According to HSE06 hybrid DFT, an O atom (bonded to 2 Ga at 1.90 to 1.94 Å, 1 In at 2.17 Å and 1 Zn at 2.28 Å; 2.9 Å from the defect's centre; 1.7 Å into the amorphous InGaZnO4 from the interface) at an O vacancy with added N (charge -1; 2.2 Å into the amorphous InGaZnO4 from the interface) in a stack of model 2 of the amorphous SiO₂/amorphous InGaZnO₄ heterostructure (remark: one small model of the interface; includes a wider rearrangement of the stack) has an oxygen partial atomic charge (IAO scheme, ground state) of -0.87 e. According to HSE06 hybrid DFT, an O atom (bonded to 1 H at 0.97 Å and 2 In at 2.09 to 2.18 Å; bonded to the added H; 2.7 Å into the amorphous In2O3 from the interface) at interstitial H (charge +1; 2.1 Å into the amorphous In2O3 from the interface) in a stack of a-HfO₂ on a-In₂O₃ (remark: one small model of the interface) has an oxygen partial atomic charge (IAO scheme, ground state) of -0.76 e. At the HSE06 hybrid DFT level, an added O atom (bonded to 1 Si at 1.62 Å and 2 Hf at 2.14 to 2.30 Å; 0.3 Å into the amorphous SiO2 from the interface) at interstitial O (charge -2; 0.3 Å into the amorphous SiO2 from the interface) in a stack of a-HfO₂ on a-SiO₂ (remark: one small model of the interface; includes a wider rearrangement of the stack; atoms move off their sites) shows an oxygen partial atomic charge (IAO scheme, ground state) of -0.88 e. According to HSE06 hybrid DFT, an O atom (bonded to 3 Si at 1.72 to 1.83 Å; 4.4 Å from the defect's centre; 3.5 Å into the amorphous SiO2 from the interface at the C face (000-1) of 4H-SiC) at an O vacancy (charge +2; 4.3 Å into the amorphous SiO2 from the interface at the C face (000-1) of 4H-SiC) in a stack of nitrided SiO2 on the polar faces of 4H-SiC (remark: one small model of the interface; atoms move off their sites) has an oxygen partial atomic charge (IAO scheme, ground state) of -0.85 e. At the HSE06 hybrid DFT level, an O atom (bonded to 2 Si at 1.65 to 1.67 Å with an angle of 143°; 2.4 Å from the defect's centre; 0.4 Å into the Si from the interface) at interstitial H (charge 0; spin moment 1 μB; at the interface) in a stack of Si₄O₅N₂-covered Si(001) (remark: one small model of the interface; atoms move off their sites) shows an oxygen partial atomic charge (IAO scheme, ground state) of -0.90 e. At the HSE06 hybrid DFT level, an O atom (bonded to 2 Si at 1.59 to 1.66 Å with an angle of 152°; 3.5 Å from the defect's centre; 0.7 Å into the Si from the interface) at P on Si's site with added H (charge +2; 2.7 Å into the Si from the interface) in a stack of SiO2 on Si(001) (remark: one small model of the interface) shows an oxygen partial atomic charge (IAO scheme, ground state) of -0.88 e.